DFT results

I + Os system (two neutral atoms in free space), for the lowest state found, signed by the polarity of the osmium end by scalar-relativistic r2SCAN -> μ(R = 0.9 Å) -4.22 D, μ(R = 1 Å) -3.13 D, μ(R = 1.1 Å) -1.93 D, μ(R = 1.2 Å) -2.06 D, μ(R = 1.3 Å) -1.31 D, μ(R = 1.4 Å) -0.64 D
InGaZnO$_4$ (amorphous, low density, 4.75 g/cm³), 9 O atoms (those within 4 Å of the defect) at an O vacancy holding one H (charge -1; as H on metal; the missing O was bonded to 2 In and 1 Ga; nearest metals Ga at 1.9 Å, In at 2.0 Å, In at 3.1 Å, Zn at 3.1 Å and In at 3.8 Å) by DFT-r2SCAN (remark: not checked against measurements; a learned potential made the glass; it may ionize in a larger cell; metals trap two of the electrons, and in HSE06 such forms are almost never as stable as charge +1; without the cell's charged background, about 0.2 eV higher per unit of positive charge) -> average initial-state O 1s core-level binding energy shift relative to the same atoms in the defect-free structure 0.00 eV
zincblende Al$_{0.67}$Sc$_{0.33}$N with 8.33% Ga cation substitution, σ = 0, single SQS configuration, Al$_{28}$Sc$_{16}$Ga$_4$N$_{48}$ by r2SCAN+rVV10 (remark: the same calculation in HSE06 missed its lab check) -> computed electronic band gap (counting any defect levels) 3.30 eV
the reaction Al(CH3CH(CH2)CH3)(Cp)* → Al(CH3CH(CH2)CH3)* + (Cp)* on Al/Co-terminated CoAl(110) by harmonic transition-state theory on r2SCAN+rVV10//rev-vdW-DF2 (remark: the same calculation in rev-vdW-DF2 missed its lab check on barriers; the program warned about an electronic state; the slab's lower magnetic state isn't used) -> log10(k$_f$/s⁻¹) at 200 °C 7.5, log10(k$_f$/s⁻¹) at 300 °C 8.5, log10(k$_f$/s⁻¹) at 400 °C 9.3
gas-phase Br-loss channel [MoOBr$_2$]⁺ → [MoOBr]⁺ + Br by ωB97M-V//ωB97X-D3(BJ) (remark: not checked against measurements) -> 0 K dissociation energy 2.75 eV
gaseous InCl(AsH3), name: (arsine)chloroindium by binary-encounter-Bethe (BEB) theory on Hartree-Fock orbitals with an ωB97M-V threshold (remark: not checked against measurements) -> Maxwell-averaged electron ionisation rate coefficient ⟨σv⟩ at T$_e$ = 2 eV 5.5e-16 m³/s, Maxwell-averaged electron ionisation rate coefficient ⟨σv⟩ at T$_e$ = 3 eV 4e-15 m³/s, Maxwell-averaged electron ionisation rate coefficient ⟨σv⟩ at T$_e$ = 5 eV 2.3e-14 m³/s, Maxwell-averaged electron ionisation rate coefficient ⟨σv⟩ at T$_e$ = 10 eV 1e-13 m³/s
amorphous phase of In-Ga-Zn-O with 1:3:6 cation stoichiometry, O atom (bonded to 2 Ga and 1 Zn; 3.00 Å from the defect) at an O vacancy (charge 0; the missing O was bonded to 1 In, 2 Ga and 1 Zn; nearest metals Ga at 1.7 Å, Ga at 1.7 Å, Zn at 1.8 Å, In at 2.7 Å and Ga at 3.2 Å) by HSE06 on r2SCAN geometries (remark: such values missed their lab check; a learned potential made the glass) -> ¹⁷O quadrupole coupling constant (C_Q) 5.14 MHz
the gas-phase ion-pair formation e⁻ + W(OMe)2 → W(OMe)⁺ + OCH3⁻ + e⁻ by r2SCAN-D4//ωB97X-D3(BJ) (remark: not checked against measurements; a ground state's spin is unsure) -> thermochemical onset at 0 K 10.31 eV
gaseous Ti(NEt2), name: (diethylamido)titanium by CCSD(T)//ωB97X-D3(BJ) (remark: not checked against measurements; a ground state's spin is unsure; not a one-electron transition, so may not be a spectrum's first strong band) -> vertical ionization energy 5.77 eV
Al2O3 on Al0.25Ga0.75N(0001), O atom (bonded to 3 Al at 1.81 to 1.97 Å; 3.2 Å into the amorphous Al2O3 from the interface at the N face (000-1) of Al0.25Ga0.75N) in a stack by r2SCAN ΔSCF on HSE06 geometries (remark: atoms' shifts narrowly missed their lab check; one small model of the interface; the glass has partly ordered) -> O 1s core-electron binding energy shift (ΔCEBE), with the a-Al$_2$O$_3$ interior average set to zero -0.41 eV
freestanding Hf$_{0.5}$Zr$_{0.5}$O$_2$ membrane with (001) faces and 6 cation layers, derived from the monoclinic P21/c polymorph, interleaved Hf and Zr planes, top and bottom surfaces each with 4 H$_2$O adsorbed per 27 Å² cell by PBEsol on r2SCAN+rVV10 geometries (remark: the same calculation in r2SCAN+rVV10 missed its lab check) -> surface energy per unit area (mean of both faces, relative to the crystal and free H2O at 0 K) -0.99 J/m2, ΔE per adsorbed H$_2$O with respect to the clean film (negative when adsorption is favored) -1.082 eV
aqueous cleavage of the Ge-H bond of GeH(GeH3)2-H (a cluster model of germanium) by water (helped by ethylenediamine), 3 additional explicit waters, etchant concentration 1 mol/L, direct mechanism with no adduct formation, alternative to the lowest-energy path located by r2SCAN-D4/SMD//B3LYP-D4 (remark: this method missed its lab check; ωB97M-V's barriers for Ge and SiGe are far above those from measured etch rates) -> Gibbs free energy of activation ΔG‡ at 25 °C for the greatest climb from the reactants or any previously reached minimum 140.7 kJ mol⁻¹
one Cu atom filling a single Ni vacancy 0.2 Å beneath the Al/Ni-terminated (110) facet of NiAl by r2SCAN+rVV10 on rescaled rev-vdW-DF2 geometries (remark: the same calculation in rev-vdW-DF2 missed its lab check on pure metals) -> substitution energy ΔE$_{sub}$ (Cu source: solid Cu, Ni sink: bulk ferromagnetic Ni) 0.43 eV, ΔE$_{seg}$ (this site minus the equivalent site at 4.2 Å depth) -0.39 eV
0.25 ML O(fcc)/Ir(111)-(2×2), C atom (in C10H10Co2O4; bonded to H, C and Co, and to Ir of the surface) of reacted dicobalt hexacarbonyl tert-butylacetylene (split into C10H10Co2O4 (on Ir), CO (on Ir and O) and CO2 (with O from the slab, with no bond to the surface)), coverage = 0.98/nm2 by r2SCAN ΔSCF on r2SCAN+rVV10 geometries (remark: not checked against measurements; other products may be lower) -> core-level C 1s binding-energy shift (relative to C bonded to H, C and 2 Co in gaseous CCTBA, after adding the adsorbate-free surface's work function) -1.44 eV, initial-state part of the C 1s shift (relative to C bonded to H, C and 2 Co in gaseous CCTBA, after adding the adsorbate-free surface's work function) 0.84 eV, final-state (screening) part of the C 1s shift (relative to C bonded to H, C and 2 Co in gaseous CCTBA, after adding the adsorbate-free surface's work function) -2.28 eV
uncovered W(100) substrate, one impact of a neutral 15 eV He atom, incident along the normal, on a line that passes 1.08 Å from W at the top and 1.44 Å from W 1.5 Å below the top, slab at 0 K by r2SCAN molecular dynamics (remark: one trajectory, not a mean) -> kinetic energy of the atoms remaining in or on the target in the last MD frame (112 fs) 0.97 eV, increase in potential energy at the end of the 112 fs run 1.51 eV, energy extracted by the damping forces emulating the rest of the solid over the whole 112 fs run 0.17 eV
amorphous Ga-Zn oxide (Ga:Zn = 5:1), O atom (bonded to 2 Ga and 1 Zn at 1.81 to 1.97 Å), defect-free, quenched sample 2 by DFT-r2SCAN (remark: such values missed their lab check; a learned potential made the glass) -> ¹⁷O quadrupole coupling constant (C_Q) 5.18 MHz, quadrupole asymmetry parameter η 0.40
the gas-phase dissociative ionization e⁻ + MoCpBr → MoCp⁺ + Br + 2 e⁻ by ωB97M-V//ωB97X-D3(BJ) (remark: not checked against measurements) -> thermochemical onset at 0 K 10.36 eV
Al-terminated RuAl(100) with an adlayer of Ru atoms, A = 1.07 nm² by optB88-vdW//rev-vdW-DF2 (remark: not checked against measurements; lies above a mixture of thinner and denser layers in rev-vdW-DF2) -> mean formation energy per adsorbate under Ru-rich conditions (μ_Ru of the bulk solid) at 3.7 nm⁻² 1.15 eV, mean formation energy per adsorbate under Ru-rich conditions (μ_Ru of the bulk solid) at 5.6 nm⁻² 1.07 eV, mean formation energy per adsorbate under Ru-rich conditions (μ_Ru of the bulk solid) at 7.4 nm⁻² 1.00 eV, mean formation energy per adsorbate under Ru-rich conditions (μ_Ru of the bulk solid) at 9.3 nm⁻² 0.91 eV, mean formation energy per adsorbate under Ru-rich conditions (μ_Ru of the bulk solid) at 14.9 nm⁻² 0.66 eV, mean formation energy per adsorbate under Ru-rich conditions (μ_Ru of the bulk solid) at 18.6 nm⁻² 0.56 eV
hydroxylated m-ZrO$_2$($\bar{1}$11) with 4.5 bridging OH/nm², reaction Ru(chd)(CO)3 → RuC9H8O3* (in which its C bonds to the surface's O; Ru(chd)(CO)3 = tricarbonyl(1,3-cyclohexadiene)ruthenium), cell footprint 1.33 nm², gas pressure set to 10 Pa by transition-state theory on ωB97M-V//r2SCAN+rVV10 (remark: r2SCAN+rVV10 missed its lab check on sticking probabilities; with estimated vibrations) -> log10 of the first-order rate constant for reaction of the adsorbed species, in s⁻¹, at 250 °C 1.5
Mg + Fe system (two neutral atoms in free space), energies in the center-of-mass system, collision at zero impact parameter, lowest state found by scalar-relativistic PBE0 (remark: not checked against measurements) -> minimum approach distance at an energy of 1000 eV 0.4264 Å, minimum approach distance at an energy of 3000 eV 0.2807 Å
gaseous RuO2(OH), name: hydroxodioxoruthenium by ωB97X-D3(BJ) -> length of the shortest bond between central Ru and ligand O 1.648 Å, longest center-to-ligand Ru–O distance 1.853 Å, smallest ∠(O–Ru–O) 115 °, θ$_{max}$(O–Ru–O) 127 °
monoclinic HfO2 (P21/c), Zr migration by the interstitial mechanism, path: the lowest for long-range travel along one line, charge +4 by DFT-HSE06 (remark: not checked against measurements) -> diffusion barrier 2.21 eV
GeCl$_4$ on clean Ge(100)-p(2×2) with buckled dimers, coverage 0.78 per nm², reacted: split into GeCl2 (on Ge) and 2 × Cl (on Ge), 2 Ge-Cl bonds opened by RPBE-D3//r2SCAN+rVV10 (remark: the same calculation in r2SCAN+rVV10 missed its lab check; other products may be lower) -> reactive chemisorption energy, gas-phase reference (negative = exothermic) -2.65 eV
aqueous cleavage of the Hf-O bond of Hf(OH)3-OZr(OH)3 (a cluster model of doped or mixed HfO2) by HF with H3O⁺, microsolvated by 3 additional H2O, c(preassociated etchant) = 1 mol/L, entering ligand first adds to the metal center by ωB97M-V/SMD//B3LYP-D4 (remark: this method missed its lab check; includes the metal's uptake of water; the metal may hold too few waters; forms with a further bridge, which can be much lower, were left out) -> reactant complex (RC) electronic energy relative to infinitely separated reactants -203.8 kJ mol⁻¹, electronic energy of the Hf–F bond-forming first transition state with respect to the separated reactants -203.9 kJ mol⁻¹, first-intermediate electronic energy (after the metal binds a new group other than water, before bond cleavage) referenced to the reactants at infinite separation -269.7 kJ mol⁻¹, electronic energy of the second saddle point (2 H transferred) relative to the separated-reactant asymptote -198.2 kJ mol⁻¹, electronic energy of IM2 (uncleaved, with a new non-water group attached to the metal) relative to the sum of the isolated reactant energies -276.9 kJ mol⁻¹, third-step (Hf–O bond scission) transition-state electronic energy relative to the reactants at infinite separation -215.1 kJ mol⁻¹